At the TASK on r²SCAN geometries level, cubic SrTiO3 (Pm-3m) doped with F on 1.23% of the O sites (6.2×10²⁰ cm⁻³) (non-SOC calculation, ordered array of neutral impurities, host at its undoped r2SCAN lattice constants) (remark: not checked against measurements; forms that distort the whole host were lower) shows a number of conduction electrons per impurity atom of 1.

At the LAK on r²SCAN geometries level, Si-doped AlAs (F-43m, 6.8×10²⁰ cm⁻³, 3.12% of Al sites substituted) (non-SOC calculation, ordered array of neutral impurities, host at its undoped r2SCAN lattice constants) (remark: not checked against measurements) shows a number of conduction electrons per impurity atom of 1.